Calculated properties

At the SevenNet-0 (machine-learned potential) level, BaSrScNbO6 (space group R3) shows a ΔHf of -3.11 eV per atom.
At the r2SCAN level, strontium ruthenium copper antimonide (Sr2Ru4CuSb3) (space group P-4m2) shows a ΔHf of -0.28 eV per atom.
According to rSCAN, zirconium ruthenium antimonide (ZrRuSb) (space group P31m) (remark: doubtful: it includes the strain energy of another functional's geometry) has a ΔHf of -0.64 eV per atom.
At the LDA level, intermetallic VCu3 (space group Pm-3m) shows a ΔHf of 0.31 eV per atom.
According to OFR2, NaH3NBr (space group P21) (remark: doubtful: it includes the strain energy of another functional's geometry) has a ΔHf of -0.80 eV per atom.
According to HSE06, Sc2MnCuC (space group P4/mmm) (remark: not the ground state; doubtful: it includes the strain energy of another functional's geometry) has a ΔHf of -0.22 eV per atom.
According to PBEsol, intermetallic Fe3Au5 (space group P2/m) (remark: not the ground state) has a ΔHf of 0.26 eV per atom.
At the PBEsol level, intermetallic Nb3Fe2Au (space group P4/mmm) shows a ΔHf of -0.09 eV per atom.
At the HSE06 level, In3BN3Sb (space group P3m1) (remark: doubtful: it includes the strain energy of another functional's geometry) shows a ΔHf of 0.26 eV per atom.
At the PBEsol level, YTeF (space group P4/nmm) shows a ΔHf of -2.59 eV per atom.
According to r2SCAN, SrCuTiH6 (space group F-43m) (remark: doubtful: it includes the strain energy of another functional's geometry) has a ΔHf of -0.08 eV per atom.
At the r2SCAN level, HfMoNb (space group I4mm) shows a ΔHf of -0.06 eV per atom.
At the r2SCAN level, cadmium magnesium oxide (Cd4MgO5) (space group I4/m) shows a ΔHf of -1.57 eV per atom.
According to r2SCAN, scandium silver sulfide (Sc5AgS8) (space group F-43m) has a ΔHf of -1.96 eV per atom.
At the PET-OMat-S (machine-learned potential) level, PbGe2Se3 (space group P21/m) shows a ΔHf of -0.26 eV per atom.
At the LDA level, In2B2PSb3 (space group P-4m2) (remark: doubtful: it includes the strain energy of another functional's geometry) shows a ΔHf of 0.28 eV per atom.
According to PBEsol, NiNa2Mn2O6 (space group R3) has a ΔHf of -1.64 eV per atom.
According to SOGGA, intermetallic CdAg3 (space group Pnma) has a ΔHf of -0.05 eV per atom.
According to LDA, strontium scandium gold sulfide (Sr2ScAuS6) (space group Fm-3m) (remark: doubtful: it includes the strain energy of another functional's geometry) has a ΔHf of -1.11 eV per atom.
According to MACE-MPA-0 (machine-learned potential), Bi2Ge2O7 (space group Fd-3m) has a ΔHf of -1.61 eV per atom.
At the PBEsol level, CsTlCu2Br4 (space group I222) shows a ΔHf of -0.85 eV per atom.
According to HSE06, Al2BN2As (space group P3m1) (remark: doubtful: it includes the strain energy of another functional's geometry) has a ΔHf of -0.69 eV per atom.
At the PBEsol level, SrPt2SiGe (space group I4mm) shows a ΔHf of -0.83 eV per atom.
According to PBEsol, intermetallic NbCr5 (space group Cmmm) has a ΔHf of 0.08 eV per atom.